First-principles data

[DFT (r2SCAN)] tetragonal CdGeN2(110) slab [I-42d, tetragonal], outermost layer N, subsurface CdGe: surface energy = 1.7 J/m²